First-principles data

zinc-blende GaP, neutral Ga-on-P antisite, 32-atom cell by PBEsol (remark: doubtful: the moment doesn't fit the electron count, so bands are partly filled on this k-mesh) -> net spin magnetisation per cell 0.887 Bohr magnetons, maximum site-projected spin moment 0.141 Bohr magnetons
β-GaS (#194), substitutional P impurity at the S site, 1 in 16 by LDA (remark: doubtful: the moment doesn't fit the electron count, so bands are partly filled on this k-mesh) -> net spin magnetisation per cell 0.615 Bohr magnetons, maximum site-projected spin moment 0.079 Bohr magnetons
ordered In₀.₅Al₀.₅N (#156), substitutional Zn impurity at the In site (site 2 of 3), 11.1% Zn by r2SCAN (remark: doubtful) -> net spin magnetisation per cell 0.003 Bohr magnetons, maximum site-projected spin moment 0.000 Bohr magnetons
GaAl₂Sb₃ (#156), substitutional Si impurity at the Ga site (site 1 of 2), 1 in 6 by PBEsol (remark: doubtful) -> net spin magnetisation per cell 0.324 Bohr magnetons, maximum site-projected spin moment 0.027 Bohr magnetons
BaCd2CSe (P3m1), I substituting for Se, under -1% of biaxial strain in the (0001) plane (on the ordered crystal's own axes), 1 in 6 by HSE06 (remark: doubtful) -> net spin magnetisation per cell 0.500 Bohr magnetons, maximum site-projected spin moment 0.032 Bohr magnetons
hexagonal La₂O₃ (#164), substitutional As impurity at the O site (6-fold site), 1 in 18 by PBE -> net spin magnetisation per cell 1 Bohr magnetons, maximum site-projected spin moment 0.485 Bohr magnetons
ordered Na₀.₅Li₀.₅NbO₃ (#146), substitutional Mg impurity at the Li site, 1 in 4 by PBE (remark: doubtful) -> net spin magnetisation per cell 0.023 Bohr magnetons, maximum site-projected spin moment 0.005 Bohr magnetons
PbB₂GeO₆ (#148), substitutional Zn impurity at the B site, 1 in 8 by PBEsol -> net spin magnetisation per cell 1 Bohr magnetons, maximum site-projected spin moment 0.095 Bohr magnetons
BiSbSeTe₂ (#8), substitutional Br impurity at the Te site (site 1 of 4), 1 in 12 by r2SCAN+rVV10 (remark: doubtful) -> net spin magnetisation per cell 0.333 Bohr magnetons, maximum site-projected spin moment 0.032 Bohr magnetons
Ba₂NaOsO₆ (#225), neutral O vacancy, 30-atom cell by WC -> net spin magnetisation per cell 4.777 Bohr magnetons, maximum site-projected spin moment 0.978 Bohr magnetons
ordered Sc₀.₆In₀.₄N (#12), substitutional Ti impurity at the Sc site (site 1 of 2), 16.7% Ti by SCAN -> net spin magnetisation per cell 0.905 Bohr magnetons, maximum site-projected spin moment 0.631 Bohr magnetons
ordered In₀.₅Ga₀.₅S₀.₅Se₀.₅, neutral Ga vacancy in a sheet, 36-atom cell by PBEsol (remark: doubtful) -> net spin magnetisation per cell 0.479 Bohr magnetons, maximum site-projected spin moment 0.014 Bohr magnetons
PtSSe (P3m1), Bi substituting for Pt (next to 6 Se), 1 in 8 by HSE06 (remark: doubtful) -> net spin magnetisation per cell 0.500 Bohr magnetons, maximum site-projected spin moment 0.044 Bohr magnetons
Ga₂AlP₃ (#156), substitutional Si impurity at the Ga site (site 2 of 2), 12.5% Si by HSE06 (remark: doubtful) -> net spin magnetisation per cell 0.500 Bohr magnetons, maximum site-projected spin moment 0.011 Bohr magnetons
ordered MoS₁.₅Se₀.₅ (#156), neutral S-on-Mo antisite (next to 6 S), 24-atom cell by PBE+D3(BJ) (remark: doubtful: the moment doesn't fit the electron count, so bands are partly filled on this k-mesh) -> net spin magnetisation per cell 0.789 Bohr magnetons, maximum site-projected spin moment 0.105 Bohr magnetons
ordered W₀.₅Mo₀.₅Se₀.₅Te₁.₅ (#156), neutral W vacancy, 24-atom cell by PBE -> net spin magnetisation per cell 0.000 Bohr magnetons, maximum site-projected spin moment 0.000 Bohr magnetons